DFT results

With RPBE on r2SCAN geometries, we obtain for La diffusion via vacancies in RuSi [Pm-3m] (Ru-substitutional, in a pair with V_Ru, rich limits at Δμi = 0 or zero vacancy formation energy, whichever is reached first, without other compounds) (remark: the same calculation in r2SCAN missed its lab check; an upper bound; diffusion in real samples may be far faster) an activation energy for diffusion including vacancy formation in the ruthenium-rich limit of 3.16 eV and an activation energy for diffusion including vacancy formation in the silicon-rich limit of 2.69 eV. With optB86b-vdW on r2SCAN geometries, we obtain for Ir migration by the vacancy mechanism in Ti2N [P42/mnm] (on Ti's site, paired with a vacancy of Ti, rich limits set by the pure elements or spontaneous vacancies, ignoring other compounds) (remark: the same calculation in r2SCAN missed its lab check; diffusion in real samples may be far faster) an activation energy for diffusion including vacancy formation in the titanium-rich limit of 5.61 eV and an activation energy for diffusion including vacancy formation in the nitrogen-rich limit of 3.43 eV.